DFT results

## VW2Si6 (C222)
r2SCAN+SOC results
remark: doubtful: it includes the strain energy of another functional's geometry
E_f: -0.32 eV/atom

## Zr2Nb2Fe4As3P (Pm)
MS0 results
remark: doubtful: it includes the strain energy of another functional's geometry
E_f: -0.68 eV/atom

## Ag2ZnIn2S5 (Cm)
DFT (PBEsol) results
E_f: -0.49 eV/atom

## BaLaNSe (#29)
DFT (PBEsol) results
E_f: -1.60 eV/atom

## LaIr₂GaGe (#129)
r2SCAN+D3(BJ) results
remark: doubtful: it includes the strain energy of another functional's geometry
E_f: -0.87 eV/atom

## ordered CrSeCl₀.₅I₀.₅ (#25), 2D form, thickness 1 layer
HSE06 hybrid DFT results
remark: doubtful: it includes the strain energy of another functional's geometry
E_f: -0.96 eV/atom

## SrSn₂Te₃ (#71)
MACE-MPA-0 (machine-learned potential) results
E_f: -0.76 eV/atom

## Cs₃AgF₄ (#71)
WC results
remark: doubtful: it includes the strain energy of another functional's geometry
E_f: -2.39 eV/atom

## PtRh₅Al₆ (#65)
PET-OMat-S (machine-learned potential) results
E_f: -1.05 eV/atom

## ZrTi₂Sn₂Se₁₀ (#12), 2D form, thickness 1 layer
r2SCAN+D3(BJ) results
E_f: -0.89 eV/atom

## FeCo3Ni12 (Amm2)
SevenNet-0 (machine-learned potential) results
E_f: 0.02 eV/atom

## Mg5Pd6Sn (P2/m)
SevenNet-0 (machine-learned potential) results
remark: doubtful
E_f: -0.73 eV/atom

## Hf₂Nb₂CN₃ (#10)
r2SCAN meta-GGA results
E_f: -1.33 eV/atom

## Na₂PdH₆ (#225)
PET-OMat-S (machine-learned potential) results
E_f: -0.22 eV/atom

## MoMnGaC (#164)
HSE06 hybrid DFT results
remark: doubtful: it includes the strain energy of another functional's geometry
E_f: 0.00 eV/atom

## VNi3 (Pmmn)
MS1 results
remark: doubtful: it includes the strain energy of another functional's geometry
E_f: -0.23 eV/atom